DFT results

When HgNa2Br2I2 (space group P1) is calculated with PBEsol, the E_form is -1.06 eV atom⁻¹.
We ran r²SCAN on YPd2Al3 (space group P6/mmm) and found that its atomic volume is 17.4 Å^3/atom.
We ran PBEsol on GaAgZr2 (space group P4/mmm) and found that its E_form is -0.36 eV atom⁻¹.
When Sn3InLu2O6 (space group C2/m) is calculated with PBEsol, the Debye temperature from elastic constants is 319.9 K.
When RhMnCaP2 (space group I-4m2) (-1% axial strain in the [100] direction) is calculated with PBEsol+DMFT, the largest persistent d-electron local moment in the paramagnet is 0.401 μ_B, the largest unscreened (instantaneous) d-shell local moment is 1.964 μ_B and the mass enhancement m*/m is 1.343.
When DyCoSi3 (space group I4mm) (on the lattice of DyIrSi3) is calculated with r²SCAN, the N(E) within ~0.2 eV of EF is 0.972 states/eV per atom, the degree of spin polarisation around EF is -69.39 % and the largest local spin magnetic moment μ_spin is 4.657 μ_B.
When ordered Ga0.5Al0.5N (space group Cm) (+1.5% axial strain in the [100] direction) is calculated with PBEsol, the static relative permittivity is 9.6.
We ran r²SCAN on BaCaCu2AsP (space group C2/m) and found that its E_form is -0.93 eV atom⁻¹.
We ran r²SCAN on MgZnSe2 (space group P3m1) (-3% uniaxial strain along [0001]) and found that its computed energy gap is 2.13 eV.
We ran r2SCAN+SOC on WNi4 (space group I4/m) (+2% uniaxial strain along [100]) and found that its N(E) within ~0.2 eV of EF is 0.845 states/eV per atom, its E_strain is 2.614 meV/atom and its axial stress under uniaxial loading (tensile positive) is 3.897 GPa.
When NaHI2 (space group I4/mcm) is calculated with HSE06+BSE, the refractive index at 589 nm including excitonic effects is 2.342.
We ran TM on RuHfZr4 (space group P4/mmm) and found that its N(E) within ~0.2 eV of EF is 1.030 states/eV per atom.
When ZnMgSr (space group P4/nmm) is calculated with r²SCAN, the E_form is -0.17 eV atom⁻¹.
We ran EV93 on NaYIn2Cl6 (space group R3) and found that its CBM effective mass is 1.09 m_e.
We ran rev-vdW-DF2 on PbSn2Si (space group C2) (in the Sn2GeSi lattice) and found that its N(E) within ~0.2 eV of EF is 0.056 states/eV per atom.
When GaTlLi2S4 (space group I-4) is calculated with PET-OMAD-S+D3(BJ) (machine-learned potential), the minimum optical phonon frequency ω_min at the Γ point (imaginary modes negative) is 72.02 cm^-1.
We ran optB88-vdW on Cd2Tl3Cl7 (space group I4/mmm) and found that its atomic volume is 29.9 Å^3/atom.
When AgPdSr2 (space group R3m) is calculated with HSE06, the atomic volume is 35.8 Å^3/atom.
When ordered Al0.5Ga1.5Te3 (space group P1) is calculated with r²SCAN (remark: doubtful), the static relative permittivity is 11.4.
We ran HISS on GaAgY2 (space group P4/mmm) and found that its computed energy gap is 0.00 eV.
We ran r²SCAN on orthorhombic GaLaO3 and found that its computed direct gap Eg,dir is 4.509 eV. Experimentally, GaLaO3 (Pnma) has a band gap of 4.4 eV (orthorhombic perovskite).
When Ca2TeI2 (space group R-3m) (on the lattice of Sr2TeI2) is calculated with optB88-vdW (remark: without LO-TO splitting), the maximum zone-center phonon frequency (no LO-TO splitting) is 197 cm^-1.
We ran PET-OMat-S (machine-learned potential) on GaVHf (space group P4/nmm) and found that its B0 is 136 GPa.
We ran HSE06 on HfPd6Cd (space group P4/mmm) and found that its E_form is -0.76 eV atom⁻¹.